formula & system & theory & Hirshfeld charge of the Sn atom (in the top atomic layer) [e] & Hirshfeld charge of the Sn atom (in the second atomic layer) [e] & Hirshfeld charge of the Sn atom (in the third atomic layer (between the dimer rows)) [e] & Hirshfeld charge of the Sn atom (in the third atomic layer (under a dimer row)) [e] & Hirshfeld charge of the Sn atom (in the fourth atomic layer (between the dimer rows)) [e] & Hirshfeld charge of the Sn atom (in the fourth atomic layer (under a dimer row)) [e] \\
\hline
H-covered Si(001)-2×1 & neutral Sn atom on Si's site, 2.36 nm² cell & r2SCAN+rVV10 & 0.17 & 0.08 & 0.09 & 0.08 & 0.09 & 0.07 \\